{"compound": "CuIrF6", "space_group": "P-1", "method": "r²SCAN+U", "net magnetic moment [μB per atom]": 0.25}